Simulation summary

- CHCl3 (P63), at 3 GPa: HSE06+D3 calculated electronic band gap 6.63 eV
- AlTi<sub>2</sub>NbN<sub>4</sub> (R3m): DFT (r2SCAN) calculated density 5.915 g/cm^3, mean nearest-neighbour distance 2.084 angstrom, lattice parameter a 2.957 angstrom, c lattice constant 30.22 angstrom, average Al-site bond length (6 nearest neighbors) 2.042 angstrom
- HfSnO<sub>4</sub> (Pm): DFT (PBEsol) (remark: doubtful: the cells may differ in a second way, such as a distortion that only some of them made, so their differences needn't come from the stated change) calculated electronic band gap 2.08 eV
- CuCoSnSe<sub>4</sub> (Imma): DFT (PBEsol) (remark: without LO-TO splitting) highest-frequency Γ mode without LO–TO splitting 282 cm^-1